Computed values

B-type Y2O3, oxygen-site germanium (site 3 of 5), substituted fraction x = 1/27; MS0 (remark: doubtful: it includes the strain energy of another functional's geometry); substitution energy 10.22 eV
Zn2PdPt5 (Pbam), zinc-site copper, substituted fraction x = 1/8; GGA-PBEsol; substitution energy 0.92 eV
AlRh2Mg (P4/mmm), magnesium-site cadmium, substituted fraction x = 1/8; HSE; substitution energy 0.94 eV
Pb7STe6 (P-1), lead-site sodium (site 4 of 4), substituted fraction x = 1/14; r2SCAN+SOC (remark: doubtful: it includes the strain energy of another functional's geometry); substitution energy -0.84 eV
6R-CaSi2 (R-3m), calcium-site strontium, substituted fraction x = 1/8; LAK (remark: doubtful: it includes the strain energy of another functional's geometry); substitution energy 0.11 eV
cubic perovskite MgRbCl3, magnesium-site antimony, substituted fraction x = 1/7; r2SCAN+rVV10; substitution energy 6.39 eV
Ni4Ti3Si4 (C2/m), titanium-site zirconium (6-fold site), substituted fraction x = 1/9; GGA-PBEsol; substitution energy -0.68 eV
Al7Cu2Ca3 (C2/m), copper-site silver, substituted fraction x = 1/6; LDA (remark: doubtful: it includes the strain energy of another functional's geometry); substitution energy 0.09 eV
Pt9Ti2Zr (P4/mmm), titanium-site chromium, substituted fraction x = 1/4; GGA-PBEsol; substitution energy 2.51 eV
Sn2Cu2Pd (P-6m2), palladium-site zinc, substituted fraction x = 1/6; GGA-PBEsol; substitution energy 1.75 eV
GaNi7As2 (I4/mmm), arsenic-site aluminum, substituted fraction x = 1/10; r²SCAN; substitution energy 0.41 eV
infinite-layer CuSrO2 (P4/mmm), copper-site tin, substituted fraction x = 1/8; r2SCAN+SOC (remark: doubtful); substitution energy -0.81 eV
In3S4 (I41/amd), Cd substituting for In (6-fold site), 1 in 12; SCAN+rVV10 (remark: doubtful: it includes the strain energy of another functional's geometry); substitution energy -0.72 eV
SnTiS3Se (Imm2), selenium-site arsenic, substituted fraction x = 1/6; PET-MAD-S 1.6 (machine-learned potential); substitution energy 1.59 eV
NiCo2Ir (P4/mmm), cobalt-site aluminum, substituted fraction x = 1/16; r2SCAN+rVV10 (remark: doubtful: it includes the strain energy of another functional's geometry); substitution energy -1.36 eV
Ru12Zr2Si7 (P-6), zirconium-site hafnium (18-fold site), substituted fraction x = 1/4; SevenNet-l3i5 (machine-learned potential); substitution energy 0.16 eV
K2FrAs (Fm-3m), potassium-site barium, substituted fraction x = 1/16; PET-MAD-S 1.6 (machine-learned potential); substitution energy -0.54 eV
Au4MgSr2Ge3 (P-4m2), gold-site silver (site 1 of 3), substituted fraction x = 1/16; HSE; substitution energy 0.35 eV
Fe2Zr3Si3 (Cmcm), silicon-site germanium (next to 2 Fe and 7 Zr), substituted fraction x = 1/18; r²SCAN; substitution energy 0.16 eV
wurtz-kesterite ZnAg2SiS4, sulfur-site oxygen (site 2 of 4), substituted fraction x = 1/16; SOGGA (remark: doubtful: it includes the strain energy of another functional's geometry); substitution energy -1.58 eV
Al3In3As4Sb2 (Cm), indium-site lead (next to 2 As and 2 Sb), substituted fraction x = 1/9; vdW-DF3-opt1 (remark: doubtful: it includes the strain energy of another functional's geometry); substitution energy 0.99 eV
Ag2SnSSe2 (Cm), Mg substituting for Ag, 1 in 12; PET-MAD-S 1.6 (machine-learned potential); substitution energy -2.28 eV
NiMo3B3 (Cmcm), molybdenum-site niobium (15-fold site), substituted fraction x = 1/18; r²SCAN; substitution energy -0.67 eV
stannite HgCu2GeS4 (I-42m), copper-site bismuth, substituted fraction x = 1/8; LDA (remark: doubtful: it includes the strain energy of another functional's geometry); substitution energy 2.89 eV
YB2C2 (I4/mcm), Ta substituting for Y, 1 in 8; GGA-PBEsol; substitution energy 3.62 eV
C3N (Cmmm), Si substituting for C (site 2 of 2), 1 in 24; rVV10; substitution energy 3.97 eV
In4Ga3As7 (Cm), Al substituting for In (site 3 of 4), 1 in 12; LDA (remark: doubtful: it includes the strain energy of another functional's geometry); substitution energy -0.54 eV
kesterite SnZnCu2Se4, copper-site iridium (site 1 of 2), substituted fraction x = 1/10; WC (remark: doubtful: it includes the strain energy of another functional's geometry); substitution energy 2.43 eV
ZnCd3SSe3 (Amm2), zinc-site antimony, substituted fraction x = 1/4; r2SCAN+D3(BJ); substitution energy 3.09 eV
HfZr5N6 (P-6m2), Mo substituting for Zr (site 1 of 3), 1 in 20; r²SCAN; substitution energy 3.23 eV
Mg2NiGa8 (Cmmm), Al substituting for Ga (site 2 of 3), 1 in 24; HSE (remark: doubtful: it includes the strain energy of another functional's geometry); substitution energy 0.06 eV
CuAl2-type Cr2B, boron-site fluorine, substituted fraction x = 1/8; PET-MAD-S 1.6 (machine-learned potential); substitution energy 2.17 eV